DD-PBE0 on HSE06 geometries gives In on Hf's site next to interstitial Li in monoclinic HfO2 (P21/c) (charge -1, spin 1/2, about C1 symmetry, nucleus: Hf with 7 O at 2.04 to 2.24 Å, 3.31 Å from the atom with the most spin) (remark: this charge is never the stable one) a net spin on the atom (in its Voronoi cell) of 0.033 electrons.
DD-PBE0 on HSE06 geometries predicts that vanadium at the Si position paired with the C vacancy in 4H-SiC (P6<sub>3</sub>mc, hexagonal) (4H polytype, charge 0, spin 1/2, on the hexagonal site of C and the hexagonal site of Si, about Cs symmetry, nucleus: Si with 4 C at 1.87 to 1.89 Å, 5.17 Å from the atom with the most spin, mean of 2 alike) has a net spin on the atom (in its Voronoi cell) of -0.007 electrons.